Computed values

Task: estimate the r²SCAN+U, with HSE06's ε∞ result for zircon-type VGdO4.
Answer: maximum zone-center phonon frequency with LO-TO splitting 969 cm^-1

Task: estimate the hybrid DFT (HSE06) result for barium hafnium nitride (BaHfN2) (P4/nmm).
Answer: BTE-calculated κ_latt in the direction of easiest heat flow at 300 K (DFT-HSE06) 7.16 W m⁻¹ K⁻¹ and relative increase in HSE06 κph at T = 300 K with all elements monoisotopic 0.41 %

Task: estimate the r²SCAN+rVV10 result for calcium-ferrite-type CaGa2O4 (Pnma).
Answer: εs 14.1
As measured, CaGa2O4 (phase not stated) has a static permittivity of 10.6 (ceramic, at microwave frequency, sintered at 1275 C).

Q: What does DFT (r2SCAN) give for LiGeTe2 (P-1)?
A: The G is 11 GPa and the Young modulus is 29 GPa.

Q: What does hybrid DFT (HSE06) give for In2Ba3Te2S4 (Imm2)?
A: The calculated direct gap Eg^dir is 2.40 eV.

Task: estimate the DFT (r2SCAN) result for PdAuTl2 intermetallic (P-3m1).
Answer: net magnetic moment μ 0.00 μB per atom

Task: estimate the DFT (r2SCAN) result for ordered Hg0.2Cd0.8S (I-4m2) (temperature: 300).
Answer: phonon thermal conductivity κph in the direction where it is highest, from the Boltzmann equation with r2SCAN at 300 K 2.85 W m⁻¹ K⁻¹, lattice contribution to the thermal conductivity at 300 K (directional average, single isotope per element, r2SCAN + BTE) 2.40 W m⁻¹ K⁻¹, 4ph scattering rate Γ_4ph normalised by the total rate for heat-carrying modes at 300 K (BTE with r2SCAN force constants) 31.8 %, cutoff MFP giving half of the total lattice thermal conductivity at 300 K by the BTE with the r2SCAN meta-GGA 16.3 nm, phononic thermal conductivity κph parallel to the crystallographic a axis at 300 K from the BTE at the r2SCAN level 2.85 W m⁻¹ K⁻¹ and κph(300 K) parallel to b from the Peierls–Boltzmann equation at the r²SCAN level 2.85 W m⁻¹ K⁻¹

Task: estimate the r²SCAN+rVV10 result for SnRb2As2O6 (P-3m1).
Answer: V/N 16.3 Å^3/atom

Q: What does DFT (r2SCAN) give for the (10-2) facet of lanthanum molybdenum oxide (LaMoO4) (P21/c)?
A: The surface energy γ is 0.50 J m-2.

Task: estimate the r²SCAN+rVV10 result for Th2AsTe (R-3m).
Answer: net magnetic moment μ 0.00 μB per atom

Task: estimate the DFT (r2SCAN) result for the (010) facet of Er2Li2B2TeO10 (P21/c).
Answer: surface energy γ 0.86 J m-2

Task: estimate the DFT-PBEsol result for copper zirconium telluride (Cu2ZrTe3) (C2/m).
Answer: calculated Eg 0.00 eV

Q: What does r²SCAN+rVV10 give for the (0001) facet of niobium aluminum boride (Nb2AlB6) (P6/mmm)?
A: The surface energy γ is 1.60 J m-2.

Q: What does r²SCAN+U with the gap of HSE06, with independent particles give for rubidium thallium telluride (RbTlTe) (Pnma)?
A: The imaginary part of the film's refractive index at 365 nm is 1.50 and the index of refraction of the film at 365 nm is 3.49.

Q: What does DFT (r2SCAN) give for scandium zirconium boride (Sc3ZrB8) (P6/mmm)?
A: The V/N is 10.1 Å^3/atom.

Task: estimate the HSE06, of the electrons alone, at long wavelengths result for wurtzite-derived ZnSiN2.
Answer: optical anisotropy Δn 0.036 and refractive index 2.147
In the lab, ZnSiN2 (Pna21) shows a refractive index of 2.179 (film, at 676.4 nm, in the basal plane, TE min guided mode, assumed to be n_x).